DFT results

La₂H₅ (I4₁/amd) by r²SCAN + spin-orbit coupling (remark: The undoped crystal's own electrons and holes change the coefficient by 10 μV/K or more up to 10²¹ per cm³ at 300 K, up to 10²¹ at 600 K and up to 10²¹ at 900 K, and the second set's often at heavier doping and lower temperature too. Those values, of which some even have their sign reversed, hang on the overlap, and on giving electrons and holes the same relaxation time. r2SCAN can close a real gap. HSE06 gives these bands no gap) -> undoped carriers of each sign (300 K) 1.2e+21 per cm³, undoped carriers of each sign (600 K) 1.3e+21 per cm³, undoped carriers of each sign (900 K) 1.4e+21 per cm³